r²SCAN+rVV10 gives Bi4Sb2S9 (C2/c) a mean Bader charge (Bi) of 1.37 e, a mean Bader charge (Sb) of 1.31 e and a mean Bader charge (S) of -0.90 e.
r²SCAN+rVV10 gives C12H8Cl2FeO4S8 (P-1) an energy above hull of 231 meV/atom, a cohesive energy of 4.67 eV/atom and a density of 2.04 g/cm³.
r²SCAN+rVV10 gives InBr2Cl (Cm) a band centre from the valence band top (filled shells, Cl 3p) of -1.80 eV.
r2SCAN meta-GGA gives ScCoGa (C2/m) a mean Bader charge (Sc) of 1.55 e, a mean Bader charge (Co) of -0.94 e and a mean Bader charge (Ga) of -0.62 e.